crystal  symmetry  case  theory  largest lasting moment of a d shell in the paramagnet [μB]  largest instantaneous moment of a d shell [μB]  mass enhancement of the quasiparticles
orthorhombic BaRu2Ge2  Fddd  -  PBEsol+DMFT  0.000  1.425  1.126
cubic VReFe4  F-43m  -  PBEsol+DMFT  0.647  1.903  1.740
Co2Cu5  R-3m  -  PBEsol+DMFT  0.792  1.604  1.992
Ni3Te4  C2/m  on the lattice of Sn3Te4  PBEsol+DMFT  0.117  1.034  1.371